HgCaBr2 (R-3m)
functional: HSE12s+SOC
electron effective mass: 0.45 electron masses

InIr2Sc4 (R-3m), platinum incorporated on the iridium sublattice, 1 in 8
functional: r²SCAN+SOC
density of states within about 0.4 eV of the Fermi level: 0.522 states/eV per atom